First-principles data

tetragonal sodium tetraiodoaluminate (I-4)
functional: DFT (PBEsol)
remark: without LO-TO splitting
ω_max(Γ): 334 cm⁻¹

BiScO3 (R3c)
functional: r2SCAN meta-GGA
remark: without LO-TO splitting
ω_max(Γ): 668 cm⁻¹